When ZrSiC2 in #186 is calculated with LAK, the calculated smallest direct gap is 1.149 eV.